{"compound": "Zr₂Pd₂Au", "space_group": "Cmcm, No. 63", "system": "(001) face, 9.7 Å slab", "method": "r²SCAN", "computed E_g [eV]": 0.0}
{"compound": "TaW₂S₄Te₂", "space_group": "Cm, No. 8", "method": "rev-vdW-DF2", "electronic DOS in a window of about ±0.4 eV centered on the Fermi energy [states/eV per atom]": 0.390}
{"compound": "MgB₂", "system": "(101̄1)-oriented film, thickness of about 11 Å, with substitution of the outermost Mg by Sc", "method": "GGA-PBEsol", "electronic DOS in a window of about ±0.2 eV centered on the Fermi energy [states/eV per atom]": 0.246}
{"compound": "V₂Se₃", "space_group": "P1̄, No. 2", "system": "(110) face, 8.0 Å slab", "method": "r²SCAN", "remark": "not the ground state; doubtful", "max. atomic spin moment m_s [μ_B]": 2.271}
{"compound": "CsK2Br3", "space_group": "Immm", "system": "(010) surface, 3.4 Å film", "method": "GGA-PBEsol", "E_vac − E_CBM [eV]": 1.4}
{"compound": "Ti₂Rh₅Si", "space_group": "Pbam, No. 55", "system": "neutral Si-on-Rh antisite defect (Si_Rh) (next to 6 Rh, 2 Si and 4 Ti), calculated in a cell of 32 atoms", "method": "SCAN", "electronic DOS in a window of about ±0.4 eV centered on the Fermi energy [states/eV per atom]": 0.356}
{"compound": "NiAl5", "space_group": "I4/mcm", "method": "LDA", "electronic DOS in a window of about ±0.4 eV centered on the Fermi energy [states/eV per atom]": 0.285}
{"compound": "Heusler Co₂MnGa", "space_group": "Fm3̄m, No. 225", "method": "GGA-PBEsol", "electronic DOS in a window of about ±0.2 eV centered on the Fermi energy [states/eV per atom]": 0.567, "⟨v_F⟩ [10⁵ m/s]": 1.995, "spin polarization near the Fermi level [%]": 74.31, "max. atomic spin moment m_s [μ_B]": 2.573, "lab value": "ordered moment 3 μB (L21, for Mn)"}
{"compound": "NiIn₂GeO₆", "space_group": "R3, No. 146", "system": "neutral Ge-on-Ni antisite defect (Ge_Ni), calculated in a cell of 40 atoms", "method": "GGA-PBEsol", "total spin moment m_s of the cell [μ_B]": 6, "max. atomic spin moment m_s [μ_B]": 1.547}
{"compound": "L12 Pt₃In", "system": "Ga on the Pt site (Ga_Pt), 1 in every 24 substituted", "method": "r²SCAN", "a-axis lattice constant [Å]": 4.015, "average of the 12 shortest interatomic distances from the doping site [Å]": 2.813, "lattice volume change on a per-atom basis [%]": 0.034}
{"compound": "Mn₂Ga₅", "space_group": "P4/mbm, No. 127", "system": "(100) face, 8.7 Å slab", "method": "GGA-PBEsol", "electronic DOS in a window of about ±0.2 eV centered on the Fermi energy [states/eV per atom]": 0.461, "spin polarization near the Fermi level [%]": -26.26, "max. atomic spin moment m_s [μ_B]": 2.726}
{"compound": "KFeO₂", "space_group": "I4̄2d, No. 122", "system": "Co on the Fe site (Co_Fe), 1 in every 8 substituted", "method": "r2SCAN+rVV10", "total spin moment m_s of the cell [μ_B]": 1, "max. atomic spin moment m_s [μ_B]": 3.650}
{"compound": "AgC4N3", "space_group": "Ima2", "system": "Be substituting for Ag, 1 in 4", "method": "r2SCAN+D3(BJ)", "remark": "doubtful", "lattice constant b [Å]": 10.34}
{"compound": "Hf2Pt2AlSb", "space_group": "I-42d", "method": "PET-OMat-S (machine-learned potential)", "shear modulus (VRH average) [GPa]": 63.65, "E_Hill [GPa]": 166.8, "C11 [GPa]": 221.5, "C12 [GPa]": 113.6, "C13 [GPa]": 109.1, "C33 [GPa]": 213.9}
{"compound": "Ta₂WSe₂Te₄", "space_group": "P3m1, No. 156", "system": "neutral Ta-site vacancy (V_Ta) (site 1 of 2), 36 atoms per supercell, pure elements as reference", "method": "HSE", "remark": "doubtful: it includes the strain energy of another functional's geometry", "formation energy E_f [eV]": 2.0}
{"compound": "PrCd₂", "system": "(101̄0)-oriented film, ca. 9 Å thick", "method": "HSE", "magnetic moment per atom [μB/atom]": 1.1}
{"compound": "MgSc3Pt2", "space_group": "Pmc21", "system": "Hf substituting for Sc (site 1 of 3), 1 in 12", "method": "HSE", "electronic DOS in a window of about ±0.4 eV centered on the Fermi energy [states/eV per atom]": 0.593}
{"compound": "Ba₂MgO₃", "space_group": "C2/c, No. 15", "system": "As on the O site (As_O) (site 1 of 4), 1 in every 12 substituted", "method": "RS-DDH", "remark": "doubtful: the k-mesh, or the interpolation on it, may be too coarse", "computed widest DOS gap near the Fermi level E_F [eV]": 1.982, "total spin moment m_s of the cell [μ_B]": 0.000, "max. atomic spin moment m_s [μ_B]": 0.000}
{"compound": "HgGe2S2", "space_group": "R-3m", "method": "optB88-vdW", "remark": "doubtful: it includes the strain energy of another functional's geometry", "formation enthalpy [eV per atom]": -0.3}
{"compound": "Pt₄Cu₂Al₉", "space_group": "P1̄, No. 2", "system": "Mn on the Cu site (Mn_Cu), 1 in every 4 substituted", "method": "HSE", "ΔE_sub [eV]": 1.7}
{"compound": "Cu3Au-type PtNi₃", "system": "(311) face, 6.5 Å slab", "method": "HSE", "remark": "doubtful: it includes the strain energy of another functional's geometry", "specific surface energy [J/m²]": 1.5}
{"compound": "RbBa2TaO5", "space_group": "Immm", "system": "(100) surface, 4.0 Å film", "method": "HSE03", "E_vac − E_CBM [eV]": 1.2}
{"compound": "NbPdGa", "space_group": "I4mm", "system": "(110) surface, 12.3 Å film", "method": "HSE", "remark": "doubtful: it includes the strain energy of another functional's geometry", "specific surface energy [J/m²]": 1.9}
{"compound": "Sr₂NiTaO₆", "space_group": "I4/m, No. 87", "system": "Na on the Sr site (Na_Sr), 1 in every 8 substituted", "method": "GGA-PBEsol", "electronic DOS in a window of about ±0.4 eV centered on the Fermi energy [states/eV per atom]": 0.181, "spin polarization near the Fermi level [%]": 69.46, "total spin moment m_s of the cell [μ_B]": 2.998, "max. atomic spin moment m_s [μ_B]": 0.616}
{"compound": "PbSn5Te6", "space_group": "C2/m", "system": "(010) surface, 13.4 Å film", "method": "HSE", "computed minimum direct band gap [eV]": 0.836}
{"compound": "Ca₂La₃Ir₂", "space_group": "C2/m, No. 12", "method": "TASK", "computed E_g [eV]": 0.0}
{"compound": "Pb4CdS5", "space_group": "Immm", "system": "(100) surface, 6.1 Å film", "method": "HISS", "computed E_g [eV]": 0.0}
{"compound": "Ga₂AlBP₄", "space_group": "P3m1, No. 156", "system": "neutral Ga-site vacancy (V_Ga) (site 1 of 2), 32 atoms per supercell, pure elements as reference", "method": "LDA", "remark": "doubtful: it includes the strain energy of another functional's geometry", "formation energy E_f [eV]": 3.8}
{"compound": "Sc₃GaAl₄N₈", "space_group": "Cm, No. 8", "system": "Sr on the Sc site (Sr_Sc) (site 1 of 3), 1 in every 6 substituted", "method": "vdW-DF-cx", "remark": "doubtful: it includes the strain energy of another functional's geometry", "ΔE_sub [eV]": 4.8}
{"compound": "Zr₄Ta₂Si₅", "space_group": "C2/m, No. 12", "method": "LDA", "remark": "doubtful: it includes the strain energy of another functional's geometry", "formation enthalpy [eV per atom]": -0.4}
{"compound": "MgZrAg", "system": "(110)-oriented film, film thickness ~12 Å, plane indexed on the ordered lattice, Zn replacing the outermost Ag atoms", "method": "HSE", "work function [eV]": 4.1}
{"compound": "V4MoIr5", "space_group": "P4/mmm", "system": "(101) surface, 8.1 Å film", "method": "HSE", "computed E_g [eV]": 0.0}